Simulation summary

crystal  symmetry  case  functional  mean NN distance [Å]  shortest N–neighbor distance in the first coordination shell [Å]  longest N–X distance (X = first-shell neighbor) [Å]
h-BN  P63/mmc  applied [1-100]–[11-20] shear of +3.38%  rev-vdW-DF2  1.437  1.437  1.462